Computed values

zinc-blende cadmium telluride in F-43m, Ru-for-Cd substitution by r2SCAN+rVV10 (remark: the spin is unsure) => μ_Ru in the PAW sphere at defect charge state q = -1 2.17 μB